First-principles data

## gas-phase reaction SnH3(NHtBu) → SnH3 + NHtBu
ωB97M-V//PBE0-D3(BJ) results
remark: not checked against measurements
reaction enthalpy for bond cleavage at 298 K: 282.3 kJ/mol
Gibbs free energy of reaction at 298 K and 1 bar: 232 kJ/mol
Gibbs free energy of reaction at 500 K and 1 bar: 196 kJ/mol
Gibbs free energy of reaction at 700 K and 1 bar: 161 kJ/mol

## the gas-phase reaction Ti(NHMe)4 → Ti(NHMe)3 + NHMe
r²SCAN-D4//PBE0-D3(BJ) results
remark: not checked against measurements
reaction enthalpy for bond cleavage at 298 K: 334.0 kJ/mol

## the gas-phase reaction SiF3(OEt) → SiF3 + OEt
r²SCAN-D4//PBE0-D3(BJ) results
remark: not checked against measurements
reaction enthalpy for bond cleavage at 298 K: 490.1 kJ/mol

## the gas-phase reaction Ni(CO)3(CNMe) → Ni(CO)3 + CNMe, CNMe: methyl isocyanide
ωB97M(2)//PBE0-D3(BJ) results
remark: this method missed its lab check
reaction enthalpy for bond cleavage at 298 K: 174.5 kJ/mol

## gas-phase reaction SnH3(OEt) → SnH2(OEt) + H
ωB97M(2)//PBE0-D3(BJ) results
reaction enthalpy for bond cleavage at 298 K: 312.1 kJ/mol

## gas-phase reaction GaH2(CF3) → GaH2 + CF3
CCSD(T)//PBE0-D3(BJ) results
remark: not checked against measurements
reaction enthalpy for bond cleavage at 298 K: 312.2 kJ/mol

## gas-phase reaction ZnCl(acac) → Zn(acac) + Cl, acac: acetylacetonato
CCSD(T)//PBE0-D3(BJ) results
reaction enthalpy for bond cleavage at 298 K: 447.4 kJ/mol

## gas-phase reaction Zr(NMe2)3(StBu) → Zr(NMe2)3 + StBu
CCSD(T)//PBE0-D3(BJ) results
remark: not checked against measurements
reaction enthalpy for bond cleavage at 298 K: 380.4 kJ/mol

## gas-phase reaction RhCp(CO)(NCMe) → RhCp(NCMe) + CO, NCMe: acetonitrile
ωB97M-V//PBE0-D3(BJ) results
remark: not checked against measurements
reaction enthalpy for bond cleavage at 298 K: 195.9 kJ/mol
Gibbs free energy of reaction at 298 K and 1 bar: 146 kJ/mol
Gibbs free energy of reaction at 500 K and 1 bar: 111 kJ/mol
Gibbs free energy of reaction at 700 K and 1 bar: 76 kJ/mol

## gas-phase reaction HfCp(NEt2)3 → HfCp(NEt2)2 + NEt2
PBE0-D3(BJ) results
remark: not checked against measurements
reaction enthalpy for bond cleavage at 298 K: 351.3 kJ/mol
entropy of reaction at 298 K and 1 bar: 224 J/(mol K)

## the gas-phase reaction SnMe3(acac) → SnMe2(acac) + Me, acac: acetylacetonato
ωB97M-V//PBE0-D3(BJ) in PySCF results
reaction enthalpy for bond cleavage at 298 K: 280.7 kJ/mol

## the gas-phase reaction BMe2(hfac) → BMe2 + hfac, hfac: hexafluoroacetylacetonato
ωB97M-V//PBE0-D3(BJ) results
remark: not checked against measurements
reaction enthalpy for bond cleavage at 298 K: 554.0 kJ/mol
Gibbs free energy of reaction at 298 K and 1 bar: 485 kJ/mol
Gibbs free energy of reaction at 500 K and 1 bar: 439 kJ/mol
Gibbs free energy of reaction at 700 K and 1 bar: 392 kJ/mol

## gas-phase reaction IrCl(cod) → Ir(cod) + Cl, cod: 1,5-cyclooctadiene
ωB97M-V//PBE0-D3(BJ) results
remark: not checked against measurements
reaction enthalpy for bond cleavage at 298 K: 451.6 kJ/mol
Gibbs free energy of reaction at 298 K and 1 bar: 412 kJ/mol
Gibbs free energy of reaction at 500 K and 1 bar: 383 kJ/mol
Gibbs free energy of reaction at 700 K and 1 bar: 354 kJ/mol

## gas-phase reaction AlBr3(PMe3) → AlBr3 + PMe3
ωB97M-V//PBE0-D3(BJ) results
remark: this method missed its lab check
reaction enthalpy for bond cleavage at 298 K: 149.0 kJ/mol
Gibbs free energy of reaction at 298 K and 1 bar: 101 kJ/mol
Gibbs free energy of reaction at 500 K and 1 bar: 65 kJ/mol
Gibbs free energy of reaction at 700 K and 1 bar: 29 kJ/mol

## gas-phase reaction CuCp(thf) → CuCp + THF, thf: tetrahydrofuran
ωB97M(2)//PBE0-D3(BJ) results
remark: this method missed its lab check
reaction enthalpy for bond cleavage at 298 K: 115.7 kJ/mol

## gas-phase reaction Pt(CO)3(PH3) → Pt(CO)3 + PH3
ωB97M(2)//PBE0-D3(BJ) results
remark: not checked against measurements
reaction enthalpy for bond cleavage at 298 K: 70.1 kJ/mol